formula & symmetry & case & theory & remark & result \\
\hline
low-density amorphous structure of InGaZnO$_{4}$ at 5.24 grams per cubic centimetre & - & H on metal at an O vacancy holding one H (charge -1; with two electrons trapped on metals) & r²SCAN & such values missed their lab check, which had only other elements; a learned potential made the glass; some sites may ionize in a larger cell; some sites include a lasting rearrangement of the glass; most sites are probably less stable than at charge +1 & mean magnitude of the ²H quadrupolar coupling constant C_Q over 30 sites 0.067 MHz; smallest absolute ²H quadrupole coupling constant C_Q among 30 sites 0.040 MHz; ²H quadrupole coupling e²qQ/h (C_Q), largest magnitude among 30 sites 0.094 MHz; variability (1 SD) in the magnitude of the ²H QCC (C_Q) across 30 sites 0.015 MHz; average of abs(C_Q) for hydrogen-2 over the 10 sites where it is bound to 1 Ga and 1 Zn 0.070 MHz \\
CH$_{3}$O on the (321) surface of molybdenum precovered with 3.0 (CH$_{3}$)$_{3}$CN species per nm² & - & in-plane cell area 1.67 nm² & rev-vdW-DF2 & the layer has a lower arrangement that the search missed; the search may have missed a lower arrangement of the layer & sum of net atomic Bader charges over the adsorbate -0.62 e; Δφ on adsorption -0.08 eV; upper end of the adsorbate's harmonic vibrational spectrum 2975 1/cm \\
hydrolysis of the B-O bond in B(OH)$_{2}$-OSi(OH)$_{3}$ (a borosilicate glass cluster model) by water in aqueous solution & - & associative mechanism, in pure water, 2 extra water molecules treated explicitly & ωB97M-V/SMD//B3LYP-D4 & this method missed its lab check & electronic energy of the reactant complex relative to the isolated reactants -45.3 kJ mol⁻¹; electronic energy of the first transition state (B-O bond formation) relative to the separated reactants -26.3 kJ mol⁻¹; ΔE$_{elec}$ of the first intermediate (adduct) vs. separated reactants -27.9 kJ mol⁻¹; relative electronic energy of TS2 (3 H transfers, separated reactants as zero) 12.9 kJ mol⁻¹; relative electronic energy of the second intermediate (adduct, separated reactants set to zero) 0.9 kJ mol⁻¹; ΔE$_{el}$ of the H-transfer transition state TS3 vs. separated reactants 7.8 kJ mol⁻¹ \\
(001)-oriented anatase TiO$_{2}$ after surface hydroxylation (4.7 × 10¹⁴ terminal OH groups/cm²) & - & C atom (in C4H11O3Ti; bonded to 2 H, O and C; one of 2 alike) of the adsorbed product of the step O-Ti(OEt)3* + H2O → O-Ti(OH)(OEt)2* + EtOH (earlier: Ti(OEt)4 monomer binds at O-H and loses OEt as EtOH), adsorption density 0.78 nm⁻² & r²SCAN+rVV10 & the real surface's full reconstruction is left out; the product may have lower forms & internuclear distance of the carbon-hydrogen bond 1.10 Å; internuclear distance of the carbon-oxygen bond 1.41 Å; carbon–carbon bond length 1.51 Å; height above the topmost non-hydrogen atom of the adsorbate-free surface 2.9 Å \\
amorphous In-Ga-O with In:Ga = 1:2 & - & O atom (bonded to 3 Ga; 3.62 Å from the defect) at an O vacancy holding one H (charge -1; as H on metal; the missing O was bonded to 1 In and 2 Ga; nearest metals Ga at 1.8 Å, In at 2.1 Å, Ga at 2.4 Å, In at 3.0 Å and Ga at 3.6 Å) & r²SCAN & such values missed their lab check; a learned potential made the glass; it may ionize in a larger cell; metals trap two of the electrons, and in HSE06 such forms are almost never as stable as charge +1 & ¹⁷O C_Q 6.10 MHz; quadrupolar asymmetry 0.22 \\
gaseous NbBr4 & - & name: niobium tetrabromide & binary-encounter-Bethe (BEB) theory on G0W0 levels//ωB97X-D3(BJ) & not checked against measurements & peak electron-impact total ionization cross section (TICS) 21.7 Å²; incident electron energy at maximum ionization cross section 62 eV \\
hydroxylated m-HfO$_{2}$($\bar{1}$11) surface (OH coverage: 2.3 nm⁻² terminal, 2.3 nm⁻² bridging) & - & band of the antisymmetric C-H stretch of CH3 bonded to Al (2 modes per cell) at the reacting site after the step O-H* + AlMe3 → O-AlMe2* + CH4, in-plane cell area of 1.3 nm² & rev-vdW-DF2 & the product may have lower forms & bond length averaged over the stretching bonds 1.105 Å \\
Σ3 (112)[1$\bar{1}$0] symmetric tilt GB of CsCl-prototype NiAl & - & boundary-normal tension at 0 K under lateral constraint, 44-site bicrystal (narrowest 4.0 Å across), GB-to-GB distance 13 Å, 450 eV cutoff energy, strain relative to the clean cell's length & r²SCAN & - & Ni–Ni separation of the most stretched neighbour pair at the critical strain (peak stress) 3.23 Å; radius of the biggest void at the stress peak, to the nearest nucleus 2.0 Å; largest lateral slip between neighbouring atoms at the highest stress 0.3 Å \\
α-SiO$_{2}$(0001) (quartz) with 9.7 geminal Si–OH groups per nm² & - & C atom (in C8H25N4Zr; bonded to 3 H and N; one of 8 alike) of reacted Zr(NMe2)4 (turned into C8H25N4Zr (with H from the slab, on O)), adsorption density 0.70 nm⁻² & r²SCAN ΔSCF on r²SCAN+rVV10 geometries & not checked against measurements; other products may be lower & C 1s core-level binding-energy shift relative to C bonded to 3 H and N in gaseous Zr(NMe2)4, averaged over 8 such atoms -0.21 eV; initial-state part of the C 1s shift (relative to C bonded to 3 H and N in gaseous Zr(NMe2)4, a mean over 8 such atoms) 0.39 eV; ΔE$_{FS}$(C 1s) relative to C bonded to 3 H and N in gaseous Zr(NMe2)4, averaged over 8 such atoms -0.60 eV \\
bare β-Ga2O3(010) & - & surface O atom (bonded to 2 Ga, and to Si of the adsorbate; level with the adsorbate-free surface's top heavy atom) beside reacted Si2H6 (split into H5Si2 (on O) and H (on Ga)), coverage 0.73 per nm² & r²SCAN ΔSCF on r²SCAN+rVV10 geometries & its lab check passed, but had no case like this; the surface is metastable, as it has a lower form; other products may be lower & E$_{B}$(O 1s) (adsorbate-free surface E$_{vac}$ = 0, calibrated to one experimental line) 537.44 eV; O 1s BE shift from the substrate signal 1.10 eV; O 1s XPS shift due to initial-state effects, measured from the substrate's own peak 0.84 eV; final-state relaxation term in BE(O 1s) − BE(substrate O 1s) 0.26 eV \\
Zr(MeCp) adsorbed on Al-terminated D023-ZrAl3(110) & - & - & rev-vdW-DF2 & - & sum of net atomic Bader charges over the adsorbate 0.65 e; ΔΦ upon adsorption (1 adsorbate per 1.47 nm²) -0.15 eV; upper end of the adsorbate's harmonic vibrational spectrum 3151 1/cm \\
Si(100)-(2×1) with one OH and one H coadsorbed on each dimer in a non-alternating arrangement along the row & - & C atom (in a molecule with no bond to the surface; bonded to 3 H and C) of intact adsorbed SiMe3(OEt), adsorption density 0.85 nm⁻² & r²SCAN ΔSCF on r²SCAN+rVV10 geometries & its lab check passed, but had no case like this; the surface is metastable, as it has a lower form & E$_{B}$(C 1s) (adsorbate-free surface E$_{vac}$ = 0, calibrated to one experimental line) 290.25 eV \\
vanadium aluminum carbide & #194 & vacancy-assisted Pt migration, substitutional on the Al site, paired with V_Al & PBEsol on r²SCAN geometries & not checked against measurements; activation energies built on it missed their lab check & barrier to migration parallel to the (001) plane 1.01 eV; peak energy of the highest impurity–vacancy exchange step, measured from the most strongly bound impurity–vacancy pair 1.01 eV \\
dissociation of adsorbed Al(CH$_{3}$)$_{2}$Cl into adsorbed Al(CH$_{3}$)$_{2}$ and Cl on Al/Ir-terminated IrAl(110) with 9.8 preadsorbed F atoms per nm² & - & in-plane cell area 1.02 nm² & harmonic transition-state theory on RPBE//rev-vdW-DF2 & the layer has a lower arrangement that the search missed; the saddle has no imaginary mode on a rigid slab; the surface itself rearranges; the layer rearranges into a higher form than its reference, and a lower one may exist; the search may have missed a lower arrangement of the layer; may include a further rebuilding of the surface; may be too fast, as any rise to the separated fragments isn't counted & log10 of the reactive sticking coefficient at 300 °C, neglecting site blocking by the layer -0.3 \\
amorphous multicomponent oxide with In, Ga and Zn cations in a mole ratio of 1:2:1 & - & Zn atom (bonded to 4 O; 2.83 Å from the defect) at interstitial H (charge -1; as a hydroxyl; nearest metals Zn at 2.3 Å, Zn at 2.4 Å, Ga at 2.6 Å, Zn at 2.8 Å and Ga at 3.1 Å) & LAK on r²SCAN geometries & such values missed their lab check; a learned potential made the glass; metals trap two of the electrons, and in HSE06 such forms are almost never as stable as charge +1 & ⁶⁷Zn quadrupolar coupling constant C_Q 20.6 MHz \\
MgO & Fm-3m & B on Mg's site next to N on O's site, charge +1, spin 1/2, about Cs symmetry, nucleus: Mg with 5 O at 1.99 to 2.18 Å, 1 N at 2.23 Å and 1 B at 2.46 Å, 2.23 Å from the atom with the most spin, mean of 2 alike & HSE06 & this charge is never the stable one; the isotropic part lacks core polarization & isotropic hyperfine constant a(²⁵Mg) 0.96 MHz; b(²⁵Mg) = (A∥ − a)/2 -0.79 MHz \\
amorphous In-Ga-Zn oxide (In:Ga:Zn = 2:3:1) & - & O atom (bonded to 1 In, 1 Ga and 1 Zn at 1.82 to 2.10 Å), defect-free, quenched sample 5 & HSE06 on r²SCAN geometries & such values missed their lab check; a learned potential made the glass & ¹⁷O C_Q 4.42 MHz \\
tungsten & #223 & interstitial C diffusion & r²SCAN+rVV10 on rescaled r²SCAN geometries & the same calculation in r2SCAN missed its lab check on diffusivities & migration energy for three-dimensional diffusion excluding zero-point energy 0.82 eV; ZPE-corrected 3D migration barrier (ZPE from r2SCAN) 0.79 eV \\
Ti$_{2}$AlC & #194 & (0001) cleavage, MAX phase, cleaved between atomic planes 2.28 Å apart, Ti-terminated on one side and Al-terminated on the other & r²SCAN & r2SCAN probably overstates the clean faces' magnetism & cleavage stress σ at an opening of 0.15 Å (unrelaxed) 11.0 GPa; cleavage stress σ at an opening of 0.3 Å (unrelaxed) 18.5 GPa; cleavage stress σ at an opening of 0.45 Å (unrelaxed) 23.2 GPa; cleavage stress σ at an opening of 0.6 Å (unrelaxed) 25.8 GPa; cleavage stress σ at an opening of 0.8 Å (unrelaxed) 26.7 GPa; cleavage stress σ at an opening of 0.87 Å (unrelaxed) 26.6 GPa \\
LaCl3(10-10) & - & reaction La* + 3 Cl* + H2O(g) → La vacancy + LaCl2(OH)(g) + HCl(g) at a top La atom (originally bonded to 8 Cl), 1.96 nm² cell & RPBE//r²SCAN+rVV10 & r2SCAN+rVV10 missed its lab check on which materials etch & total reaction energy per atom removed 2.71 eV \\
P on Si's site with added H near the interface of HfO2 on Si(001) & - & 0.4 Å into the Si from interface 1, the upper (001) face of Si against HfO2 & r²SCAN & one site in one model; includes a wider rearrangement of the stack; not checked against measurements & binding energy referenced to a single H atom in vacuum (Fermi level midway between the Si VBM and CBM, positive for exothermic binding) 2.22 eV; binding energy relative to an isolated H atom with the Fermi level at the Si conduction band minimum (positive = bound) 3.07 eV \\
platinum & #225 & V$_{\mathrm{Pt}}$-mediated Pd$_{\mathrm{Pt}}$ diffusion, path: the lowest for long-range travel & RPBE & a rival form or path lies close; the same calculation in PBEsol missed its lab check & migration volume (positive if pressure raises the barrier) 3.1 Å^3; minimum ∂E$_{m}$/∂ε$_{biax}$ over orientations, (111) plane, tensile strain positive -53 meV/%; rate of change of the diffusion barrier with equibiaxial tensile strain in the (111) plane, highest value over orientations -13 meV/%; smallest signed change in migration barrier per unit tensile strain over all orientations, uniaxial stress along [100] -83 meV/%; upper limit over orientations of the slope of hopping barrier versus tensile strain, uniaxial loading along [100] 36 meV/% \\
interstitial hydrogen in amorphous indium tin zinc oxide (In:Sn:Zn = 4:1:1) & - & average over samples & HSE06 & a learned potential made the glass; not checked against measurements; the RPA puts such levels lower in energy; some of its traps are shallow in r2SCAN, and may ionise in a larger cell & depth of the thermodynamic transition level ε(+1/-1) below the CBM, using the most stable site for each charge -0.99 eV \\
4H-silicon carbide & - & nearest-neighbor V$_{\mathrm{Si}}$–F$_{\mathrm{i}}$ pair, Si_h site, net magnetic moment 0 μB when the charge is +1 and 1 μB when it is 0 & DD-r²SCAN & the same atoms are lower as another defect; the spin is unsure; such barriers missed their lab check, and real ones can be far lower & classical hole capture barrier at charge 0 from the configuration coordinate diagram 0.00 eV; Marcus barrier for valence-band hole capture by the 0 charge state 0.00 eV \\
bare (110)-oriented GaAs substrate & - & etch step *AsH + HBr(g) → Br (on 1 Ga) + *AsH-H (HBr splitting its H-Br bond; once the site has reacted with 1 HBr), simulation cell of 1.35 nm² & r²SCAN+rVV10 & not checked against measurements & E(product) − E(separated reactants) -0.60 eV \\
aqueous conversion of [WO2(C2H4O2)(OH)(H2O)]⁻ (octahedral, singlet, ligand bound by 2 alcohol O) to [WO2(C2H4O2)(OH)]⁻ (trigonal bipyramidal, singlet, ligand bound by 2 alcohol O) & - & balanced by liquid water; ligand, in any protonation state: ethylene glycol & ωB97M-V/SMD//B3LYP-D4 with 12 explicit outer waters and a learned potential's vibrations & not checked against measurements; unsure by about 10 kJ/mol & change in standard Gibbs free energy at 25 °C 13.0 kJ mol⁻¹ \\
amorphous Ga-Zn-O with Ga:Zn = 1:1 & - & O atom (neighbours Zn at 1.82 Å (which has 3 O), Zn at 1.86 Å (4 O), Zn at 1.97 Å (4 O); 3.28 Å from the defect) at an O vacancy (charge 0; the missing O was bonded to 2 Ga and 2 Zn; nearest metals Ga at 1.4 Å, Ga at 1.6 Å, Zn at 2.3 Å, Zn at 2.8 Å and Zn at 2.9 Å) & r²SCAN with half a core hole & such values missed their lab check; a learned potential made the glass & O K-edge absorption onset shift relative to the same atom without the defect -0.58 eV; O K-edge absorption centroid shift relative to the same atom without the defect 0.08 eV \\
β-Si3N4(0001) with 6.0 OH and 6.0 NH per nm² & - & band of the bend of OH bonded to Si (3 modes per cell) at the reacting site before the step O-H* + HfCl4 → O-HfCl3* + HCl, 1.5 nm² cell & r²SCAN+rVV10 & not checked against measurements & infrared intensity per cell for polarization perpendicular to the surface 77 km/mol \\
adsorbate-free Nb(110) surface & - & ordered monolayer of the amine C8H19N (R-NH2 → RNH2*, R = octyl), grafting density 3.72 molecules/nm², 2 per simulation cell & r²SCAN+rVV10 on rev-vdW-DF2 geometries & not checked against measurements & monolayer formation energy per molecule from the uncoated substrate and the vapor (negative values favorable) -1.64 eV; surface work function prior to functionalisation 4.67 eV \\
GaAlAs$_{2}$:Be (P-4m2, [Be] = 3.4×10²⁰ cm⁻³, 3.12% of Al sites) & - & ordered alloy, neutral dopants in a periodic supercell, undoped r2SCAN lattice parameters, without SOC & TASK on r²SCAN geometries & not checked against measurements & position of the Γ conduction-band minimum relative to E$_{c}$ before doping 0.161 eV; dopant-induced change in the offset of the zone-center conduction valley from the band edge 0.002 eV; energy of the conduction valley at 0.94 along Γ→M above the CBM, undoped host 0.354 eV; doping-induced change in the energy of the electron valley at 0.94 along the Γ→M line above the conduction band edge 0.004 eV \\
aluminum fluoride & - & F PKA, α-AlF$_{3}$ lattice, atom bound to 2 Al, 176-atom simulation cell, 0 K, knock-on along [-0.58 -0.37 0.94 1], 82° from the nearest bond direction, trajectory line passing 0.9 Å from the F atom 2.8 Å in front, single simulation with 18.8 eV given to the recoil & RPBE on r²SCAN geometries & not checked against measurements & stored energy of the relaxed damage 5.50 eV \\
bare Cu(111) & - & surface Cu atom (bonded to 9 Cu, and to N of the adsorbate; 0.1 Å above the adsorbate-free surface's top heavy atom; one of 3 alike) beside the adsorbed product of the step NMe2* → NMe* + CH3* (earlier: NMe2 is adsorbed alone), coverage 1.14 per nm² & RPBE ΔSCF on r²SCAN+rVV10 geometries & its lab check passed, but had no case like this; the product may have lower forms & Cu 2p3/2 core-level binding energy relative to E$_{F}$ (calibrated against one experimental peak) 932.60 eV; Cu 2p3/2 BE shift from the substrate signal -0.21 eV \\